First-principles data

According to PET-OMat-S (machine-learned potential), the YScInN3 (010) surface (Pmmn, No. 59) (9.4 Å thin film) has a surface energy γ of 0.81 J m⁻².
According to PBEsol, the ZnAlPS (11-20) surface (R3m, No. 160) (5.7 Å thin film) has a surface energy γ of 0.80 J m⁻².